Computed values

compound  symmetry  method  result  experimental value
lithium niobate  P4mm  DFT (PBEsol)  lowest ω_opt(Γ) (< 0 if imaginary) 167.8 cm⁻¹; mean electronic dielectric constant ε∞ 4.734; static refractive index n(0) averaged over directions 2.176; optical birefringence (extraordinary minus ordinary) -0.170  LiNbO3 (R3c): electronic permittivity 4.5 (single crystal, at 1060 nm, square of refractive index at 1.06 um), refractive index 2.2 (at 1550 nm), size of the birefringence 0.0919 (single crystal, at 600 nm)
Cu2AlGaSe2Te2  C2  DFT (PBEsol)  E_form -0.37 eV/atom  -